Computed values

Within LDA, a slab cut parallel to the (111) plane of Co (cobalt) (approx. thickness 8 Å, Rh instead of the outermost Co) is found to have a computed bandgap energy of 0.00 eV.
Within PBEsol, the (100) surface of GeSiO4 [Cmmm] (9.1 Å film) is found to have an average nearest-neighbor distance ⟨dNN⟩ of 1.769 Å, a film thickness t from the outermost nuclear positions of 8.562 Å and a shortest interatomic distance d_min of 1.692 Å.
pyrite-type platinum dibismuthide [Pa-3] was studied in PBE, where its unit cell dimension a equals 6.840 Å. As measured, it has a = 6.683 Å (α, cubic, powder, X-ray diffraction).
Within PBEsol, PbGe7 [P3m1] is found to have a near-Fermi-level density of states (DOS, window half-width ≈ 0.4 eV) of 0.143 states/eV per atom.
A two-dimensional crystal of Sb2Se3 (antimony selenide) [Pnma] (number of layers: 1) was studied in PBE+D3, where its computed bandgap energy equals 0.79 eV. Measurements on bulk Sb2Se3 (orthorhombic, Pnma) find a band gap of 1.2 eV (0 K, approximate).
N at the O position (next to 1 Li and 1 W) in CuLi2O8W2 [P-1] (N doping level: 6.25%) was studied in PBEsol, where its total magnetization of the cell equals 1 μB and its maximum atom-resolved spin moment equals 0.362 μB.
Within revPBE, Ge2STe [Cm] is found to have a computed bandgap energy of 0.72 eV.
Within PBE, a neutral N interstitial in TiTaC2 [R-3m] (28-atom cell) is found to have a near-Fermi-level density of states (DOS, window half-width ≈ 0.4 eV) of 0.276 states/eV per atom.
Within PW91, the (10-10) 4H-silicon carbide surface (slab thickness 8.0 Å, H-passivated) is found to have an electron affinity of 2.30 eV.
A two-dimensional crystal of Mo2SeTe3 [P2_1/m] (number of layers: 1) was studied in rev-vdW-DF2, where its energy of cleavage equals 0.34 J/m².
Within PBE, GaO3Sc [C2/m] is found to have a unit cell dimension a of 12.98 Å, a unit cell dimension b of 3.198 Å, a cell parameter along the c axis of 6.013 Å, a mass per unit volume of 4.433 g/cc, an average nearest-neighbor distance ⟨dNN⟩ of 1.909 Å and a β (conventional cell) of 102.4 degrees.
Within r2SCAN, Cr substituting for Mo in Mo [Im-3m] (1 in 32) is found to have a substitution energy of 0.61 eV.